With r2SCAN+rVV10, we obtain for Mg2Pt3CuBi3 in P3m1 a formation energy from the elements of -0.38 eV/atom.

Calculations on Tb2Pd2In in Immm with r²SCAN yield a formation energy from the elements of -0.89 eV/atom.

With r²SCAN, we obtain for Ga8Rh3Y3 in Immm a formation energy from the elements of -0.78 eV/atom.

With rev-vdW-DF2, we obtain for cubic GeTe in Fm-3m a formation energy from the elements of -0.09 eV/atom. Experiment gives GeTe (R3m) a formation enthalpy of -32.64 kJ/mol, or -0.16912 eV/atom (298 K).

With r²SCAN, we obtain for LiMg2Ga3 in Cmmm a formation energy from the elements of -0.20 eV/atom.

Calculations on CoPS in Pmn21 with r²SCAN yield a formation energy from the elements of -0.61 eV/atom.

Calculations on InPo in Fm-3m with r²SCAN yield a formation energy from the elements of -0.25 eV/atom.

With HSE06, we obtain for defect chalcopyrite mercury indium selenide a formation energy from the elements of -0.58 eV/atom.

Calculations on Bi5Hg2Li3Na2 in I4mm with r2SCAN+rVV10 yield a formation energy from the elements of -0.32 eV/atom.

Calculations on ThW2O8 (thorium tungstate) in P-3m1 with r²SCAN yield a formation energy from the elements of -2.77 eV/atom. As measured, ThW2O8 (phase not stated) has a formation enthalpy of -710.8 kcal/mol.

With r2SCAN+rVV10, we obtain for BaCd2Li3P3 in P6_3/mmc a formation energy from the elements of -0.74 eV/atom.

With r²SCAN, we obtain for D03 triiron silicide a formation energy from the elements of -0.20 eV/atom. In the lab, it shows a formation enthalpy of -0.243 eV/atom (298 K).

Calculations on CTaV in P3m1 with r²SCAN yield a formation energy from the elements of -0.58 eV/atom.

Calculations on Ge2Mo5Ni in I4/mcm with PBEsol yield a formation energy from the elements of -0.14 eV/atom.

Calculations on LiCaAs in Pnma with HSE06 yield a formation energy from the elements of -1.17 eV/atom.

Calculations on S4ScZr2 in P4/mmm with r²SCAN yield a formation energy from the elements of -1.86 eV/atom.

With r2SCAN+D4, we obtain for AlPS4 (aluminum thiophosphate) in P222 a formation energy from the elements of -0.67 eV/atom.

Calculations on Be2CuRu in P4/mmm with PBEsol yield a formation energy from the elements of -0.18 eV/atom.

With PBEsol, we obtain for WBe2 in Fd-3m a formation energy from the elements of -0.30 eV/atom.

With r2SCAN+rVV10, we obtain for CsF6Pa in R-3 a formation energy from the elements of -3.88 eV/atom.

With r²SCAN, we obtain for In3PTe2 in R3m a formation energy from the elements of -0.42 eV/atom.

Calculations on sigma-barium pyrophosphate with r²SCAN yield a formation energy from the elements of -2.98 eV/atom.

Calculations on PtHf2Se4S2 in P3m1 with r2SCAN+D4 yield a formation energy from the elements of -1.27 eV/atom.

With r2SCAN+rVV10, we obtain for anti-Ruddlesden–Popper Ba4As2O in I4/mmm a formation energy from the elements of -1.80 eV/atom.